| Formula | Space group | System | Theory | Result |
|---|---|---|---|---|
| rutile tin(IV) oxide | #136 | +1.5% shear, axes [001] and [110] | rigid-ion Morse (force field) | E_strain 1.054 meV/atom; shear stress 1.881 GPa |
| red copper oxide | #224 | ε_[111] = +2.25%, uniaxial | DFT-PBEsol | E_strain 0.214 meV/atom; σ (uniaxial, tension positive) 0.234 GPa |
| Ga4InAgS4Se4 | #111 | +0.75% shear, axes [110] and [001] | r2SCAN+D4 | E_strain 0.078 meV/atom; shear stress 0.141 GPa |
| Zn2BeCdS4 | #156 | +2.25% shear, axes [1-100] and [0001] | PBEsol+D3(BJ) | E_strain 0.722 meV/atom; shear stress 0.552 GPa |